Calculated properties

formula; symmetry; expt.; functional; result
HgMo3Te3; P63/m; -; DFT-r2SCAN; "volumetric mass density 7.32 g cm⁻³; formation energy with respect to competing phases 19 meV atom⁻¹; atomization energy per atom 3.66 eV per atom; DOS(E_F) 0.56 per eV per atom"
Cd2SbBr2; P21/c; -; r2SCAN+D4; volumetric mass density 5.28 g cm⁻³
Hf11Ge2N10; P-3m1; -; DFT-r2SCAN; "volumetric mass density 12.71 g cm⁻³; formation energy with respect to competing phases 97 meV atom⁻¹; atomization energy per atom 7.10 eV per atom; DOS(E_F) 0.25 per eV per atom"
Co2W4O11Te2; I4/mmm; -; DFT-r2SCAN; "volumetric mass density 7.07 g cm⁻³; formation energy with respect to competing phases 72 meV atom⁻¹; atomization energy per atom 5.83 eV per atom; DOS(E_F) 0.23 per eV per atom"
MgSc8In22TcS48; R3; -; DFT-r2SCAN; "volumetric mass density 4.32 g cm⁻³; formation energy with respect to competing phases 55 meV atom⁻¹; atomization energy per atom 4.03 eV per atom"
CsKSi2; I41/acd; -; DFT-r2SCAN; "volumetric mass density 2.75 g cm⁻³; formation energy with respect to competing phases 34 meV atom⁻¹; atomization energy per atom 2.84 eV per atom"
Mg3ZnN; Pm-3m; -; DFT-r2SCAN; "volumetric mass density 3.30 g cm⁻³; formation energy with respect to competing phases 132 meV atom⁻¹; atomization energy per atom 2.66 eV per atom; DOS(E_F) 0.32 per eV per atom"
NaSr2La5Zn16Al8; P4/mmm; -; r2SCAN+rVV10; "volumetric mass density 5.31 g cm⁻³; formation energy with respect to competing phases 21 meV atom⁻¹; atomization energy per atom 2.99 eV per atom; DOS(E_F) 0.43 per eV per atom"
BIBO (BiB3O6); Pca21; BiB3O6 (C2): density 4.9 g/cm³; r2SCAN+rVV10; "volumetric mass density 6.42 g cm⁻³; formation energy with respect to competing phases -41 meV atom⁻¹; atomization energy per atom 6.23 eV per atom"
PbLaS; P4/nmm; -; r2SCAN+rVV10; "volumetric mass density 7.59 g cm⁻³; formation energy with respect to competing phases 89 meV atom⁻¹; atomization energy per atom 5.04 eV per atom; DOS(E_F) 0.46 per eV per atom"
CaNb2O4; Pbcm; -; DFT-r2SCAN; "volumetric mass density 5.48 g cm⁻³; formation energy with respect to competing phases -80 meV atom⁻¹; atomization energy per atom 6.69 eV per atom"
Cu2SiS3; Cmc21; density 3.81 g/cm³ (high-temperature form); r2SCAN+rVV10; "volumetric mass density 4.03 g cm⁻³; formation energy with respect to competing phases 6 meV atom⁻¹; atomization energy per atom 4.27 eV per atom"